Crystal	Space group	Case	Method	Remark	Energy of formation [eV/atom]
hexagonal SnSc$_{2}$N	P6$_{3}$/mmc, No. 194	-	optB88-vdW	doubtful: it includes the strain energy of another functional's geometry	-1.40
orthorhombic SnNi$_{10}$SiSe$_{4}$	Cmmm, No. 65	-	rev-vdW-DF2	-	-0.33
monoclinic Sb$_{2}$SeTe$_{2}$	P2/m, No. 10	freestanding sheet, 1 layer	SG4	doubtful: it includes the strain energy of another functional's geometry	-0.13
monoclinic SnGe$_{5}$	P2$_{1}$/m, No. 11	-	rev-vdW-DF2	-	0.04